Compound; Symmetry; System; measured; Functional; Remark; Result
rhombohedral ScVC2; R-3m, #166; -; -; GGA-PBE; -; density of states within about 0.4 eV of the Fermi level 0.258 states/eV per atom
spinel ZnIn2O4; -; -; -; MACE-MPA-0 (machine-learned potential); -; "shear modulus (Hill average) 57.12 GPa; Young's modulus (Hill average) 150.2 GPa; elastic constant C11 193.1 GPa; elastic constant C12 105.7 GPa; elastic constant C44 68.33 GPa; Poisson's ratio (Hill average) 0.314"
β-SrSi2; I41/amd, #141; (100) face, d_slab = 6.6 Å; -; GGA-PBEsol; doubtful; density of states within about 0.2 eV of the Fermi level 0.484 states/eV per atom
CsCl-type CsBr; Pm-3m; -; static permittivity 6.38 (CsCl structure, 298 K, at 1.6 kHz); GGA-PBE; -; static dielectric constant 9.5
CuO; P42/mmc; (101) surface, 5.0 Å film; -; DFT-LDA; -; surface energy 0.79 J/m2
AuCu3; R-3m; (11-20) surface, 5.4 Å film; -; EAM (force field); -; surface energy 1.55 J/m2
orthorhombic Al2SnO5; Cmcm, #63; -; -; SevenNet-0 (machine-learned potential); -; elastic Debye temperature 589.1 K
Cd3SeS2; Cmc21; (110) surface, 18.8 Å film; -; HSE06@PBE; -; theoretical smallest direct gap 2.139 eV
HfWN; P31m; neutral N vacancy (site 1 of 2), 27-atom cell, from the pure elements; -; rSCAN; doubtful: it includes the strain energy of another functional's geometry; formation energy 3.33 eV
trigonal ordered Ga0.5Al0.5N; P3m1, #156; (11-20) face, d_slab = 6.3 Å; -; PET-MAD-S 1.6 (machine-learned potential); -; surface energy 2.16 J/m2
Mg3Au; -; (0001)-oriented film, ~8 Å thick, outermost Mg replaced by Hg; -; GGA-PBEsol; -; "mean distance to the nearest neighbour 2.738 Å; height between the outermost atoms 7.298 Å; distance from a replaced site to the nearest atom of the rest of the film 2.858 Å"
trigonal Sn2Si4C5Ge; P3m1, #156; -; -; MACE-MPA-0 (machine-learned potential); -; bulk modulus 141 GPa
monoclinic RuCoNi; P21/m, #11; -; -; MACE-MPA-0 (machine-learned potential); -; "shear modulus (Hill average) 111.1 GPa; Young's modulus (Hill average) 284.1 GPa"
GdFeO3-type BaZrS3; -; (001) face, d_slab = 10.5 Å; -; GGA-PBE; doubtful: a label or description may not fit the structure that was computed; surface energy 0.50 J/m2
orthorhombic WMoSO3; Amm2, #38; -; -; GGA-PBE; -; density of states within about 0.4 eV of the Fermi level 0.436 states/eV per atom
SnPbSe2; -; 2D sheet; -; PBEsol+SOC; doubtful: it includes the strain energy of another functional's geometry; formation energy -0.36 eV/atom